DFT results

InAl3P4 (indium aluminum phosphide) [P-43m], Ag_In, ordered phase of the alloy
functional: DD-RSH-CAM
nearest-neighbor Ag-P distance (charge state -2): 2.48 Å
displacement of Ag from the lattice site in charge state -2: 0.01 Å